Crystal & Symmetry & System & Method & Result & experimental value \\
\hline
zinc blende aluminum phosphide & F-43m & +1.6% biaxial strain in the (110) plane & DFT (PBEsol) & lowest optical phonon frequency at Γ (imaginary shown as negative) 418.1 1/cm; isotropic average of the lattice thermal conductivity tensor at room temperature 80.49 W/(m·K); mean κ_lat of the monoisotopic crystal at room temperature 80.49 W/(m·K) & unstrained AlP (zincblende, F-43m): thermal conductivity = 0.9 W/(cm K) \\
α-Zr & P63/mmc & - & r2SCAN meta-GGA & lowest optical phonon frequency at Γ (imaginary shown as negative) 89.16 1/cm; basal-plane ρ_e-ph at room temperature 44.40 μΩ·cm; ρ_ph(300 K) along c 38.00 μΩ·cm; λ 0.530; electron mean free path (EMFP) at room temperature 3.926 nm & resistivity = 40 μΩ cm (hcp, 293 K), resistivity = 41 μΩ cm (α, 293 K), electron–phonon coupling constant = 0.41 (hcp, by McMillan's formula, Coulomb pseudopotential taken as 0.13) \\